Calculated properties

r2SCAN on HSE06 geometries gives the complex formed by O substituting for N and O substituting for N in wurtzite AlN (charge -1, spin 1/2, about C1 symmetry, nucleus: N with 4 Al at 1.87 to 1.93 Å, 1.93 Å from the atom with the most spin) (remark: this charge is never the stable one; in a test radical the isotropic part was over 25% off the all-electron value) an isotropic ¹⁴N hyperfine coupling a of 28.8 MHz and an axial ¹⁴N hyperfine coupling b (A∥ = a + 2b) of 1.93 MHz.
HSE predicts that the complex formed by Hf substituting for Si and O substituting for N in β-Si3N4 [P6_3/m, hexagonal] (charge 0, spin 1/2, on the N site with 3 Si at a mean 1.73 Å, about Cs symmetry, nucleus: N with 3 Si at 1.73 to 1.75 Å, 3.21 Å from the atom with the most spin) (remark: this charge is never the stable one) has an isotropic ¹⁴N hyperfine coupling a of 20.0 MHz, an axial ¹⁴N hyperfine coupling b (A∥ = a + 2b) of 1.20 MHz, a quadrupole coupling eQVzz/h of ¹⁴N of -2.18 MHz, a field-gradient asymmetry η of 0.25, a net spin on the atom (in its Voronoi cell) of 0.044 electrons and a net s spin on the atom (in its PAW sphere) of 0.006 electrons.